Simulation summary

Q: What does LDA give for the (11$\bar{2}$0) face of Ge$_2$SiC (space group R3m) (film thickness 7.1 Å)?
A: The density of states within about 0.2 eV of the Fermi level is 0.233 states/eV per atom.

Task: estimate the PBEsol result for the (101) face of Fe$_2$CsAs$_2$ (space group I4/mmm) (film thickness 7.2 Å).
Answer: density of states within about 0.2 eV of the Fermi level 0.810 states/eV per atom, spin polarisation near the Fermi level -50.06 % and largest spin moment on one atom 2.149 μB